{"formula": "CrCoH", "sg": "Pmma", "xc": "DFT-r2SCAN", "ε1 at 633 nm": 7.3, "dielectric loss factor ε″ at 633 nm wavelength": 35}